Computed values

Compound	Space group	Theory	Remark	ΔE<sub>mix</sub> vs. P312 RbCdSbCl<sub>6</sub> and P312 RbCdSbBr<sub>6</sub> [meV atom⁻¹]
Br$_{2}$CdCl$_{4}$RbSb	C2, monoclinic	optB88-vdW	doubtful: it includes the strain energy of another functional's geometry	-2.213